First-principles data

formula & space group & theory & mean electron mass [electron masses] \\
\hline
monoclinic ZnMgSe$_2$ & #8 & r2SCAN & 0.17 \\